Simulation summary

Calculations on the (001) facet of tetragonal iron palladium (space group P4/nmm, #129) (slab: large) with RPBE yield an E_ads of CO (RPBE) of -0.94 eV. With r2SCAN+U+rVV10, we obtain for monoclinic TiGe6NbMoF24 (space group C2/c, #15) a density ρ of 3.80 g/cm^3 and a formation energy ΔEcp relative to the most competing phases of 28 meV per atom. With HSE06, we obtain for monoclinic NaBaHfSbO6 (space group P2_1/m, #11) a magnetic moment per atom of 0.00 μB per atom. Calculations on the (100) surface of LaAuI2 (space group C2/m) with r2SCAN+rVV10 yield a surface energy of 0.19 J m-2. Calculations on triclinic Al2Hf12Ge26O74(AsO6)(AsO4) (space group P1, #1) with r²SCAN yield an enthalpy of formation of -2.34 eV atom⁻¹. Calculations on hexagonal LiCa2Si3 (space group P6/mmm, #191) with PBEsol yield a bulk modulus B of 52 GPa. With r2SCAN+rVV10, we obtain for cubic Mo3Sb4Te3 (space group Im-3m, #229) a shear modulus μ of 64 GPa and a tensile modulus of 163 GPa. Calculations on HfRe2N6 (space group I41/amd) with r2SCAN+rVV10 yield a density ρ of 4.38 g/cm^3, a formation energy ΔEcp relative to the most competing phases of 359 meV per atom and an energy of cohesion of 5.88 eV atom⁻¹. Calculations on Ce4Bi2O (space group I4/mmm) with r2SCAN+rVV10 yield an enthalpy of formation of -1.50 eV atom⁻¹. With r2SCAN+rVV10, we obtain for a neutral Te monovacancy (V_Te) in tetragonal Ba4GeTe2 (space group I-42d, #122) (tellurium chemical potential at its upper limit) a ΔEf of 4.57 eV. With r²SCAN, we obtain for HoP5 (space group P21/m) (remark: 4f levels left out) a calculated bandgap energy of 0.32 eV. Calculations on trigonal Cs6Mg5RuBr18 (space group P-31m, #162) with r2SCAN+rVV10 yield a density ρ of 4.34 g/cm^3, a formation energy ΔEcp relative to the most competing phases of 15 meV per atom and an energy of cohesion of 3.32 eV atom⁻¹. With r²SCAN, we obtain for the (001) surface of KBaSiTe3 (space group C2/m) an ionization potential (IP) of 3.50 eV. Calculations on triclinic W5O12F6 (space group P1, #1) with r2SCAN+rVV10 yield a density ρ of 6.36 g/cm^3, a formation energy ΔEcp relative to the most competing phases of 35 meV per atom and an energy of cohesion of 6.04 eV atom⁻¹. With r²SCAN, we obtain for the (131) facet of monoclinic Tb5ZrN6 (space group C2/m, #12) a work function φ of 2.00 eV. Calculations on Nd3Cu2Sc(SO4)4(TeO3)4 (space group P1) with r2SCAN+U yield an enthalpy of formation of -2.04 eV atom⁻¹. With r²SCAN, we obtain for monoclinic Pt12Cu8Be (space group C2/m, #12) a magnetic moment per atom of 0.00 μB per atom. With r²SCAN, we obtain for tetragonal NaAlGeO4 (space group I-4, #82) a stabilisation energy of the self-trapped hole relative to the delocalised hole of 1.09 eV, a self-trapped hole level depth of 2.53 eV and an energy level above the VBM of a hole self-trapped on O of 2.53 eV. With LDA, we obtain for the (100) surface of LaPt4Hg (space group F-43m) a work function φ of 3.82 eV. With r²SCAN, we obtain for monoclinic Ba2(O2)(OH)2 (space group C2/m, #12) a magnetic moment per atom of 0.00 μB per atom. With r²SCAN, we obtain for cubic YScRu2 (space group Fm-3m, #225) a magnetic moment per atom of 0.00 μB per atom. Calculations on monoclinic Y2Sc4WN8 (space group C2/m, #12) with r²SCAN yield a bulk modulus B of 185 GPa. With PBEsol, we obtain for trigonal rhodium monotelluride (space group P-3m1, #164) a shear modulus μ of 13 GPa and a tensile modulus of 36 GPa. With r2SCAN+rVV10, we obtain for Cs4Zr15C12O6 (space group P-3) a magnetic moment per atom of 0.00 μB per atom.